Re on Mo's site in 2H-MoS2 (P63/mmc) (net spin 0 μB at charge +1 and 1 μB at charge 0) was studied in DD-r2SCAN (remark: such values missed their lab check), where its PL band width W(0 K) for hole capture by the 0 state equals 0.17 eV.
Cl at the W(001)/TiN(001) coincidence interface (solute occupying the most compressed W site, one per 0.80 nm², surface cells matched 8:9, rotated by 45°, TiN strained -0.2% and -0.2%) was studied in DFT-r2SCAN (remark: not checked against measurements; an idealized interface, with no sites tried inside the TiN), where its segregation energy relative to a substitutional site in bulk W (negative = favorable segregation) equals -3.87 eV.
structurally amorphous Ni$_{60}$Al$_{15}$N$_{25}$ (melt-quenched, collinear ferromagnetic initialisation) was studied in r2SCAN on PBEsol geometries (remark: some light atoms bonded to each other; this functional tends to overestimate metals' moments; a learned potential made the glass), where its average absolute atomic magnetic moment equals 0.02 μB and its peak magnitude of the atomic magnetic moments equals 0.48 μB.
Within r2SCAN+rVV10, a surface Ti atom (bonded to 5 O, and to Si of the adsorbate; 1.2 Å below the adsorbate-free surface's top heavy atom) beside the adsorbed product of the step Si2Cl6 → SiCl3* + SiCl3* (SiCl3 = trichlorosilyl) on pristine rutile TiO$_2$(110) (θ = 0.87 nm⁻²) (remark: the product may have lower forms) is found to have a smallest bond length d(Ti–O) of 1.92 angstrom, a maximum bond distance r$_{max}$(Ti–O) of 2.07 angstrom and a bond length between surface Ti and adsorbate Si of 2.69 angstrom.